{"compound": "rhombohedral Mo₄Se₇S", "space_group": "R3m", "system": "2D sheet, thickness of 2 layers", "method": "rev-vdW-DF2", "remark": "doubtful", "electron affinity (EA) [eV]": 4.1}
{"compound": "monoclinic AsPN₂F₄", "space_group": "Cm", "system": "Si substitutional on N (Si_N) (site 1 of 2), substituted fraction x = 1/6", "method": "PBE+D3(BJ)", "total spin moment per cell [Bohr magnetons]": 1.002, "highest spin magnetic moment among all atomic sites [Bohr magnetons]": 0.241}